At the r²SCAN-D4//ωB97X-D3(BJ) level, gaseous SnCl4(PH3) (name: tetrachloro(phosphine)tin) (remark: not checked against measurements) shows an AEA (anion consists of loosely bound fragments) of 2.59 eV and an E(neutral) − E(anion) at the optimised anion geometry (weakly bound fragments) of 3.65 eV.
At the r²SCAN-D4//ωB97X-D3(BJ) level, gaseous TeMePh (name: methyl(phenyl)tellurium) (remark: not checked against measurements; the ion is at best metastable) shows an AEA (anion consists of loosely bound fragments) of 0.17 eV and an E(neutral) − E(anion) at the optimised anion geometry (weakly bound fragments) of 2.14 eV.
At the B2GP-PLYP-D3(BJ)//ωB97X-D3(BJ) level, gaseous BCl2(NiPr2) (name: dichloro(diisopropylamino)borane) (remark: not checked against measurements; the ion is at best metastable; a dipole-bound anion wouldn't show in this basis) shows an EA_ad of -0.61 eV.
At the ωB97M-V//ωB97X-D3(BJ) level, gaseous WCl5(NCMe) (name: (acetonitrile)pentachlorotungsten) (remark: not checked against measurements; the ion may have a lower form) shows an EA_ad of 3.21 eV.
According to B2GP-PLYP-D3(BJ)//ωB97X-D3(BJ), gaseous TaCl2(OH) (name: dichloro(hydroxo)tantalum) (remark: not checked against measurements; a ground state's spin is unsure) has an adiabatic electron affinity (anion optimises to a rearranged structure) of 0.97 eV.
According to PBE0-D3(BJ)//ωB97X-D3(BJ), gaseous CoCp(PMe3) (name: (cyclopentadienyl)(trimethylphosphine)cobalt) (remark: not checked against measurements; more diffuse functions might bind the anion more; the ion is at best metastable; a dipole-bound anion wouldn't show in this basis) has an EA_ad of -0.25 eV.
At the r²SCAN-D4//ωB97X-D3(BJ) level, gaseous MoCl5(NHtBu) (name: (tert-butylamido)pentachloromolybdenum) (remark: not checked against measurements; the neutral has a lower form; this method's vertical and adiabatic electronic energies are in an impossible order, so at least one is poor) shows an AEA (anion consists of loosely bound fragments) of 4.51 eV.
At the B2GP-PLYP-D3(BJ)//ωB97X-D3(BJ) level, gaseous MoO3 (name: molybdenum trioxide) (remark: this method's mean absolute error is over its lab check's limit) shows an EA_ad of 2.91 eV.
At the r²SCAN-D4//ωB97X-D3(BJ) level, gaseous RhCp(NCMe) (name: (acetonitrile)(cyclopentadienyl)rhodium) (remark: not checked against measurements; the ion may have a lower form) shows an EA_ad of 1.12 eV.
At the B2GP-PLYP-D3(BJ)//ωB97X-D3(BJ) level, gaseous Hf(O)H (name: hydridooxohafnium) (remark: this method's mean absolute error is over its lab check's limit) shows an EA_ad of 1.42 eV.
According to ωB97M-V//ωB97X-D3(BJ), gaseous Ru(vtms)(CO)2 (name: dicarbonyl(vinyltrimethylsilane)ruthenium) (remark: not checked against measurements) has an EA_ad of 1.55 eV.
At the r²SCAN-D4//ωB97X-D3(BJ) level, gaseous P(NH2)(OtBu)2 (name: aminobis(tert-butoxy)phosphine) (remark: not checked against measurements; the ion is at best metastable) shows an AEA (anion consists of loosely bound fragments) of 0.07 eV and an E(neutral) − E(anion) at the optimised anion geometry (weakly bound fragments) of 2.32 eV.
According to B2GP-PLYP-D3(BJ)//ωB97X-D3(BJ), gaseous AgCl (name: silver monochloride) (remark: this method's mean absolute error is over its lab check's limit) has an EA_ad of 1.53 eV.
According to CCSD(T)//ωB97X-D3(BJ), gaseous AuCl(PH3) (name: chloro(phosphine)gold) (remark: not checked against measurements; the ion may have a lower form; this method's vertical and adiabatic electronic energies are in an impossible order, so at least one is poor) has an EA_ad of 0.23 eV.
According to PBE0-D3(BJ)//ωB97X-D3(BJ), gaseous Ni(CO)2(NCMe) (name: (acetonitrile)dicarbonylnickel) (remark: not checked against measurements; the ion may have a lower form) has an EA_ad of 0.44 eV.
According to CCSD(T)//ωB97X-D3(BJ), gaseous GaMe2(nBu) (name: butyldimethylgallium) (remark: not checked against measurements; the ion is at best metastable) has an EA_ad of -0.04 eV and a first VDE of the corresponding monoanion of 0.71 eV.
At the PBE0-D3(BJ)//ωB97X-D3(BJ) level, gaseous Mo(PMe3) (name: (trimethylphosphine)molybdenum) (remark: not checked against measurements; a ground state's spin is unsure) shows an AEA (anion consists of loosely bound fragments) of 0.10 eV.
According to ωB97M-V//ωB97X-D3(BJ), gaseous ScCl(NHtBu) (name: (tert-butylamido)chloroscandium) (remark: not checked against measurements) has an adiabatic electron affinity (anion optimises to a rearranged structure) of 1.02 eV.
According to PBE0-D3(BJ)//ωB97X-D3(BJ), gaseous MoCp(CO)2 (name: dicarbonyl(cyclopentadienyl)molybdenum) has an EA_ad of 1.58 eV.
According to CCSD(T)//ωB97X-D3(BJ), gaseous HfH (name: hafnium monohydride) has an EA_ad of 0.31 eV.
According to r²SCAN-D4//ωB97X-D3(BJ), gaseous MoCl2(NCMe) (name: (acetonitrile)dichloromolybdenum) (remark: not checked against measurements; a ground state's spin is unsure; the ion may have a lower form) has an EA_ad of 1.61 eV.
At the ωB97M-V//ωB97X-D3(BJ) level, gaseous Ti(OMe)3(NHMe2) (name: (dimethylamine)trimethoxotitanium) (remark: not checked against measurements; the ion is at best metastable; a ground state's spin is unsure; spin-contaminated) shows an EA_ad of -0.41 eV.
According to PBE0-D3(BJ)//ωB97X-D3(BJ), gaseous Zr(SiMe3)(OMe)3 (name: trimethoxo(trimethylsilyl)zirconium) (remark: not checked against measurements; the ion is at best metastable; a dipole-bound anion wouldn't show in this basis) has an EA_ad of -0.04 eV.
At the B2GP-PLYP-D3(BJ)//ωB97X-D3(BJ) level, gaseous MnO2F (name: fluorodioxomanganese) (remark: not checked against measurements; the double hybrid and the other functionals disagree; a ground state's spin is unsure; spin-contaminated; this method's vertical and adiabatic electronic energies are in an impossible order, so at least one is poor) shows an EA_ad of 2.27 eV.